First-principles data

1. Pb5S4Se in I4/mmm: r2SCAN+rVV10 directionally averaged hole effective mass (harmonic mean) 0.140 m₀
2. MgCd2PbSSe3 in Pm: BEEF-vdW directionally averaged hole effective mass (harmonic mean) 0.631 m₀
3. K4TlF5 in I4: LMBJ (remark: doubtful) directionally averaged hole effective mass (harmonic mean) 1.562 m₀
4. Pb4CdSe2Te3 in R3m: r2SCAN+rVV10 directionally averaged hole effective mass (harmonic mean) 0.221 m₀
5. MgSnZn2O4 in Pmm2: r2SCAN-L (remark: doubtful) directionally averaged hole effective mass (harmonic mean) 0.917 m₀
6. ordered In0.75Al0.25P0.5Sb0.5 in Cmm2: r2SCAN directionally averaged hole effective mass (harmonic mean) 0.140 m₀
7. KIrS2 in P-3m1: PBEsol directionally averaged hole effective mass (harmonic mean) 0.905 m₀, Hill shear modulus 41.54 GPa, Young's modulus E in the Hill approximation 105.7 GPa, elastic stiffness coefficient c11 165.6 GPa, elastic stiffness coefficient c12 58.88 GPa
8. Ca2C3 in Pnnm: r2SCAN directionally averaged hole effective mass (harmonic mean) 1.380 m₀, maximum zone-centre phonon frequency ω_max of the modelled cell 1686 cm⁻¹
9. ordered InP0.75Sb0.25 in Pmm2: r2SCAN+SOC (remark: doubtful: the gap is so narrow that the bands may be inverted) directionally averaged hole effective mass (harmonic mean) 0.079 m₀
10. Rb2ZrCl4Br2 in I4/mmm: GAM (remark: doubtful) directionally averaged hole effective mass (harmonic mean) 1.575 m₀
11. Cs2SnHgBr6 in R-3: SCAN directionally averaged hole effective mass (harmonic mean) 0.449 m₀
12. ordered KAgCdSe0.5S1.5 in P1: r2SCAN directionally averaged hole effective mass (harmonic mean) 1.010 m₀, maximum zone-centre phonon frequency ω_max of the modelled cell 337.6 cm⁻¹
13. CaCd2ZnTe4 in R3m: BEEF-vdW directionally averaged hole effective mass (harmonic mean) 0.392 m₀
14. HfSi2GeO8 in Cmmm: TASK directionally averaged hole effective mass (harmonic mean) 1.579 m₀
15. MgZnSe2 in Cm: HSE06 directionally averaged hole effective mass (harmonic mean) 0.405 m₀, Hill shear modulus 22.02 GPa, Young's modulus E in the Hill approximation 58.29 GPa, maximum zone-centre phonon frequency ω_max of the modelled cell 301.2 cm⁻¹, νH 0.323, speed of sound (longitudinal, polycrystalline) 4.505 km/s
16. Ca2AuN in R3m: r2SCAN (remark: doubtful) directionally averaged hole effective mass (harmonic mean) 3.198 m₀
17. AsOCl in P4/nmm: rev-vdW-DF2 directionally averaged hole effective mass (harmonic mean) 0.894 m₀
18. Ba2CdF6 in P-3m1: r2SCAN+D4 (remark: doubtful) directionally averaged hole effective mass (harmonic mean) 2.354 m₀
19. Be4ZnCdSe6 in P1: rSCAN directionally averaged hole effective mass (harmonic mean) 0.381 m₀
20. LiSeAsS in Pm: vdW-DF2 directionally averaged hole effective mass (harmonic mean) 0.430 m₀
21. LiScTe2 in P-3m1: WC directionally averaged hole effective mass (harmonic mean) 0.265 m₀
22. MgSb4O8 in P-1: PBEsol+D3(BJ) directionally averaged hole effective mass (harmonic mean) 1.506 m₀
23. ordered PbSe0.5Te0.25S0.25 in Cm: PBEsol (remark: doubtful) directionally averaged hole effective mass (harmonic mean) 0.107 m₀
24. CaSe3 in Aea2: mTASK directionally averaged hole effective mass (harmonic mean) 0.640 m₀